Computed values

LAK with a full core hole on r2SCAN geometries predicts that an O atom (neighbours Ga at 1.86 Å (which has 4 O), Ga at 1.86 Å (4 O), In at 2.17 Å (5 O)) in low-density a-InGaZnO₄ (ρ = 5.24 g/cm³) (melt-quench model no. 3, without defects, 1 eV smearing, energy calibration from the experimental ZnO peak position) (remark: not checked against measurements; a learned potential made the glass) has an O K-edge XANES peak height (absolute cross section, peak 1 of 3) of 0.93 Mb, an O K-edge absorption cross section at the 2nd of 3 peaks of 0.90 Mb and a maximum cross-section of the 3rd of 3 peaks in the O K-edge absorption spectrum of 0.55 Mb.